Q: What does PBEsol at r²SCAN's lattice give for Be on Al's site next to Sc on Al's site in wurtzite AlN [P63mc] (charge +1, C1 symmetry)?
A: The average distance between the defect Be and its 3 neighbouring N atoms in a supercell of 72 lattice sites sampled at a single k-point is 1.706 Å.